Calculations on a C atom (bonded to 2 H and 2 C; one of 2 alike) of intact adsorbed BuOH on (2×2)-O_hcp/Ru(0001) at θ_O = 0.25 (surface concentration Γ = 0.99 nm⁻²) with r²SCAN ΔSCF on r²SCAN+rVV10 geometries (remark: not checked against measurements) yield an initial-state part of the C 1s shift (relative to C bonded to 2 H and 2 C in gaseous BuOH, 1.52 and 1.52 Å from its heavy neighbours, after adding the adsorbate-free surface's work function) of 0.92 eV.
With r²SCAN ΔSCF, we obtain for C on O's site next to interstitial H in α-Al2O3 (space group R-3c) (charge +1, atom: C with 1 H at 1.08 Å, 1 O at 1.71 Å and 4 Al at 1.99 to 2.22 Å, part of the defect) (remark: such values missed their lab check) an initial-state C 1s binding-energy shift with respect to the C_Al defect with charge +1 of -6.79 eV.
With r²SCAN ΔSCF on r²SCAN+rVV10 geometries, we obtain for a C atom (in a molecule with no bond to the surface; bonded to 2 O and C) of intact adsorbed CF3COOH on α-cristobalite SiO2(101) with 4.9 single silanols per nm² (coverage 0.61 per nm²) (remark: not checked against measurements) an initial-state C 1s binding energy shift with respect to C bound to 2 O and another C in gaseous CF$_{3}$COOH of 0.48 eV.
Calculations on a C atom (in C5H9N2, which has no bond to the surface; bonded to 3 H and N; one of 2 alike) of reacted 1,3-dimethylimidazol-2-ylidene (turned into C5H9N2 (with H from the slab, with no bond to the surface)) on TiN(111), with a full layer of O in the places of the next N, and H on one O in three (coverage 1.08 per nm²) with r²SCAN ΔSCF on r²SCAN+rVV10 geometries (remark: not checked against measurements; an idealized termination; other products may be lower) yield an initial-state part of the C 1s shift (relative to C bonded to 3 H and N in gaseous IMe, after adding the adsorbate-free surface's work function) of 1.61 eV.